Simulation summary

AM05 predicts that monoclinic C1 Ge4 (110) in C2/m, #12 (3.6-Å-thick slab) (remark: doubtful: it includes the strain energy of another functional's geometry) has a surface energy σ of 0.7 J m-2. PET-OMAD-S (machine-learned potential) gives a neutral Ti vacancy defect (Vac<sub>Ti</sub>) in tetragonal tantalum titanium carbide TaTi<sub>4</sub>C<sub>5</sub> in I4/m, #87 (30-site supercell, all Δμ = 0 relative to the elemental phases) a formation enthalpy of 8.0 eV.